{"formula": "Cl6GeNa2Sn", "sg": "R3", "xc": "GGA-PBEsol", "ε(0)": 10.7}
{"formula": "Al2Ga4P5Sb", "sg": "P3m1", "xc": "HSE06 hybrid DFT", "polycrystalline shear wave velocity [km/s]": 3.550, "elastic-constant Debye temperature TD [K]": 420.0}
{"formula": "hexagonal InNi3", "case": "-1.6% uniaxial strain along [1-100]", "xc": "r2SCAN meta-GGA", "a [Å]": 5.235, "lattice constant c [Å]": 4.197, "density ρ [g cm⁻³]": 9.588, "nearest-neighbor distance averaged over all atoms [Å]": 2.505, "minimum first-shell distance around Ni [Å]": 2.467, "first-shell Ni bond distance (max.) [Å]": 2.853, "expt.": "unstrained InNi3 (DO19, P63/mmc): a = 5.33, c = 4.25 Å"}
{"formula": "chalcopyrite CdSb2Sn", "xc": "r2SCAN meta-GGA", "a [Å]": 6.565, "lattice constant c [Å]": 12.99, "density ρ [g cm⁻³]": 5.632, "nearest-neighbor distance averaged over all atoms [Å]": 2.830}